Simulation summary

Q: What does DFT (r2SCAN) give for Ir₂GeAs in Pmc2₁?
A: The L* (CIELAB colour) is 74, the CIELAB red-green coordinate a* is 1, the b* is -1 and the C* (CIELAB color) is 2.

Q: What does DFT (r2SCAN) give for MgAg2 in Cmcm?
A: The L* (CIELAB colour) is 95, the CIELAB red-green coordinate a* is -2, the b* is 8 and the C* (CIELAB color) is 8.

Task: estimate the DFT (r2SCAN) result for LaYPtAu in Amm2.
Answer: L* (CIELAB colour) 70, CIELAB red-green coordinate a* 8, b* 2 and C* (CIELAB color) 8

Q: What does DFT (r2SCAN) give for Zr₆Ru₅Pt in Immm?
A: The L* (CIELAB colour) is 74, the CIELAB red-green coordinate a* is 4, the b* is 1 and the C* (CIELAB color) is 4.

Task: estimate the DFT (r2SCAN) result for MgIn₃ in P4/mmm.
Answer: L* (CIELAB colour) 96, CIELAB red-green coordinate a* 0.00, b* 0.00 and C* (CIELAB color) 0.00

Task: estimate the DFT (r2SCAN) result for CaPtAs in I4₁md.
Answer: L* (CIELAB colour) 71, CIELAB red-green coordinate a* -5, b* 3 and C* (CIELAB color) 6

Q: What does DFT (r2SCAN) give for Nb₂S in C2/m?
A: The L* (CIELAB colour) is 78, the CIELAB red-green coordinate a* is 0.00, the b* is 3 and the C* (CIELAB color) is 3.

Task: estimate the r2SCAN+rVV10 result for La₆GeAs₃P₂ in C2/m.
Answer: L* (CIELAB colour) 62, CIELAB red-green coordinate a* 1, b* 3 and C* (CIELAB color) 3

Task: estimate the r2SCAN+rVV10 result for Pb₂Bi₂Te₅ in P3̄m1.
Answer: L* (CIELAB colour) 82, CIELAB red-green coordinate a* 1, b* -6 and C* (CIELAB color) 6

Task: estimate the DFT (r2SCAN) result for Pd₂TiGe in I4/mmm.
Answer: L* (CIELAB colour) 80, CIELAB red-green coordinate a* -1, b* 6 and C* (CIELAB color) 6

Task: estimate the DFT (r2SCAN) result for SrMgZn₂Ga in Imm2.
Answer: L* (CIELAB colour) 80, CIELAB red-green coordinate a* -1, b* -1 and C* (CIELAB color) 1

Task: estimate the DFT (r2SCAN) result for Ca2PdSi3 in P6/mmm.
Answer: L* (CIELAB colour) 70, CIELAB red-green coordinate a* -5, b* -2 and C* (CIELAB color) 6

Task: estimate the DFT (r2SCAN) result for ScZnGe in Pnma.
Answer: L* (CIELAB colour) 76, CIELAB red-green coordinate a* 0.00, b* 1 and C* (CIELAB color) 1

Task: estimate the DFT (r2SCAN) result for In₂Ga₄Bi in P2/m.
Answer: L* (CIELAB colour) 95, CIELAB red-green coordinate a* 0.00, b* 0.00 and C* (CIELAB color) 0.00

Q: What does DFT (r2SCAN) give for LaY2Pd2 in P4/mbm?
A: The L* (CIELAB colour) is 81, the CIELAB red-green coordinate a* is 0.00, the b* is 8 and the C* (CIELAB color) is 8.

Q: What does DFT (r2SCAN) give for TiNi₇Sb₂As₂ in I4/mmm?
A: The L* (CIELAB colour) is 82, the CIELAB red-green coordinate a* is 0.00, the b* is 5 and the C* (CIELAB color) is 5.